HSE06 predicts that Sm_La in α-La2S3 (4c (0.26, 0.25, 0.96)) (remark: further charges may be stable; 4f levels left out) has an E(+2/0) - E_VBM of 0.08 eV and an E_CBM - E(+2/0) of 1.65 eV.
HSE06 predicts that In on Na's site in NaInSnS4 (I-4) (remark: further charges may be stable) has an E(+2/+1) - E_VBM of 1.61 eV, an E_CBM - E(+2/+1) of 1.56 eV, an E(+1/0) - E_VBM of 1.72 eV and an E_CBM - E(+1/0) of 1.46 eV.
HSE06 predicts that v_Tl in CuSe3ThTl (Cmcm) has an E(0/-1) - E_VBM of 0.03 eV and an E_CBM - E(0/-1) of 2.23 eV.
r2SCAN with HSE06 band edges predicts that Br_O in BiBrO2Sr (Cmcm) (remark: further charges may be stable) has an E(+1/0) - E_VBM of 2.98 eV, an E_CBM - E(+1/0) of 1.28 eV, an E(0/-1) - E_VBM of 3.15 eV and an E_CBM - E(0/-1) of 1.10 eV.
HSE06 predicts that Zn_Sb in Li3O6SbZn2 (C2/m) has an E(-2/-3) - E_VBM of 1.45 eV and an E_CBM - E(-2/-3) of 3.09 eV.
HSE06 predicts that Si_Al in Al2As4Ca3 (C2/c) has an E(+1/0) - E_VBM of 1.42 eV, an E_CBM - E(+1/0) of 0.31 eV, an E(0/-1) - E_VBM of 1.43 eV and an E_CBM - E(0/-1) of 0.30 eV.
r2SCAN with HSE06 band edges predicts that Sn on Ca's site in CaSn(BO3)2 (R-3) (remark: further charges may be stable) has an E(+2/0) - E_VBM of 2.97 eV and an E_CBM - E(+2/0) of 2.92 eV.
HSE06 gives v_Ga in beta-GaS (remark: further charges may be stable) an E(-1/-3) - E_VBM of 2.31 eV and an E_CBM - E(-1/-3) of 0.09 eV.
r2SCAN+rVV10 with HSE06 band edges gives N on O's site in Ba2OTe (P4/nmm) an E(+2/+1) - E_VBM of 0.56 eV, an E_CBM - E(+2/+1) of 2.04 eV, an E(+1/0) - E_VBM of 0.57 eV, an E_CBM - E(+1/0) of 2.03 eV, an E(0/-1) - E_VBM of 1.83 eV and an E_CBM - E(0/-1) of 0.77 eV.
HSE06 gives B_O in ferroelectric orthorhombic HfO2 (crystallographic site 4a located at 0.13, 0.43, 0.36) (remark: further charges may be stable) an E(0/-1) - E_VBM of 4.20 eV, an E_CBM - E(0/-1) of 1.89 eV, an E(-1/-3) - E_VBM of 4.57 eV and an E_CBM - E(-1/-3) of 1.51 eV.
HSE06 gives Cl_S in AuKS5 (Ibam) (Wyckoff 8j, x = 0.07, y = 0.16, z = 0) an E(+1/0) - E_VBM of 0.73 eV, an E_CBM - E(+1/0) of 1.88 eV, an E(0/-1) - E_VBM of 1.84 eV and an E_CBM - E(0/-1) of 0.78 eV.
r2SCAN with HSE06 band edges predicts that F_Se in Ag5O4PSe (P4/nmm) has an E(+1/0) - E_VBM of 0.48 eV, an E_CBM - E(+1/0) of 0.87 eV, an E(0/-1) - E_VBM of 0.67 eV and an E_CBM - E(0/-1) of 0.68 eV.
r2SCAN with HSE06 band edges predicts that Li_Mg in corundum-type Mg4Nb2O9 (4d position, fractional coordinates 1/3, 2/3, 0.02) (remark: further charges may be stable) has an E(0/-1) - E_VBM of 1.15 eV and an E_CBM - E(0/-1) of 4.12 eV.
r2SCAN+rVV10 with HSE06 band edges predicts that Sn_Ga in F5GaIn2 (C2/c) has an E(+1/0) - E_VBM of 1.28 eV, an E_CBM - E(+1/0) of 1.63 eV, an E(0/-1) - E_VBM of 1.32 eV and an E_CBM - E(0/-1) of 1.59 eV.
HSE06 gives v_Se in CdHg2Se3 (Cc) (crystallographic site 4a located at 0.37, 0.42, 0.12) (remark: further charges may be stable) an E(+2/+1) - E_VBM of 0.36 eV, an E_CBM - E(+2/+1) of 0.01 eV, an E(+1/0) - E_VBM of 0.37 eV and an E_CBM - E(+1/0) of 0.00 eV.
r2SCAN with HSE06 band edges predicts that interstitial Ge in BaGeO3 (P212121) has an E(+4/+2) - E_VBM of 1.84 eV, an E_CBM - E(+4/+2) of 3.65 eV, an E(+2/-2) - E_VBM of 4.10 eV and an E_CBM - E(+2/-2) of 1.39 eV.
r2SCAN+rVV10 with HSE06 band edges predicts that Sb on Cd's site in CdSiSb2 (I-42d) (remark: further charges may be stable) has an E(+2/+1) - E_VBM of 0.04 eV, an E_CBM - E(+2/+1) of 0.90 eV, an E(+1/-1) - E_VBM of 0.60 eV and an E_CBM - E(+1/-1) of 0.34 eV.
HSE06 predicts that Br on Po's site in GaPoBr (P21/c) (remark: further charges may be stable) has an E(+1/-1) - E_VBM of 1.56 eV and an E_CBM - E(+1/-1) of 0.64 eV.
r2SCAN with HSE06 band edges gives v_Cd in α-CdP2 (remark: further charges may be stable) an E(0/-1) - E_VBM of 0.21 eV, an E_CBM - E(0/-1) of 1.91 eV, an E(-1/-2) - E_VBM of 0.57 eV and an E_CBM - E(-1/-2) of 1.54 eV.
r2SCAN+rVV10 with HSE06 band edges gives v_Se in AgAlHg2Se4 (I-42m) (remark: further charges may be stable) an E(+2/0) - E_VBM of 0.42 eV and an E_CBM - E(+2/0) of 0.57 eV.
DD-RSH-CAM predicts that Ge on Te's site in MgGeTeO6 (P-31c) has an E(-1/-2) - E_VBM of 3.63 eV and an E_CBM - E(-1/-2) of 2.95 eV.
r2SCAN with HSE06 band edges predicts that Li_Cd in AsCdGeP (Cc) has an E(0/-1) - E_VBM of 0.01 eV and an E_CBM - E(0/-1) of 1.01 eV.
r2SCAN+rVV10 with HSE06 band edges gives Ca vacancy in SrCa8As6 (R-3) (site 6c at 0 0 0.33) an E(0/-1) - E_VBM of 0.04 eV, an E_CBM - E(0/-1) of 2.01 eV, an E(-1/-2) - E_VBM of 0.16 eV and an E_CBM - E(-1/-2) of 1.89 eV.
r2SCAN with HSE06 band edges predicts that Re_W in N2WZn (P63/mmc) (remark: further charges may be stable) has an E(+1/0) - E_VBM of 0.95 eV and an E_CBM - E(+1/0) of 0.01 eV.
PBE0 gives the Cl_O-v_Zr associate in baddeleyite (O2Zr) (remark: Cl_O–v_Zr can rearrange into a lower defect) an E(-1/-3) - E_VBM of 2.40 eV.
HSE06 gives the Be_B-v_N associate in c-BN (remark: Be_B–v_N(-2) has rearranged away from the named sites) an E(-1/-2) - E_VBM of 5.47 eV and an E_CBM - E(-1/-2) of 0.33 eV.
r2SCAN with HSE06 band edges gives Ge_Ca in Ca5Ge3O11 (P-1) (Wyckoff position 2i (0.29, 0.7, 0.0)) (remark: further charges may be stable) an E(+2/0) - E_VBM of 2.93 eV and an E_CBM - E(+2/0) of 2.26 eV.
HSE06 gives O_i in stibioclaudetite (AsO3Sb) (remark: further charges may be stable) an E(+2/0) - E_VBM of 0.60 eV, an E_CBM - E(+2/0) of 3.89 eV, an E(0/-2) - E_VBM of 2.92 eV and an E_CBM - E(0/-2) of 1.58 eV.
HSE06 gives interstitial H in Sr3P14 (P21/c) an E(+1/-1) - E_VBM of 1.71 eV and an E_CBM - E(+1/-1) of 0.83 eV.
HSE06 gives Al_Mg in chalcopyrite As2MgSn (I-42d) an E(+1/0) - E_VBM of 1.29 eV and an E_CBM - E(+1/0) of 0.01 eV.
PBE0 predicts that N on O's site next to P on Si's site in HfSiO4 (I41/amd) (remark: N_O–P_Si(-4) has rearranged away from the named sites; some electrons of N_O–P_Si(-4) may be the host's own) has an E(-2/-4) - E_VBM of 7.28 eV.
HSE06 predicts that Zn on Sn's site in Zn2SnSiN4 (Pmn21) (remark: further charges may be stable) has an E(-1/-2) - E_VBM of 0.96 eV and an E_CBM - E(-1/-2) of 1.60 eV.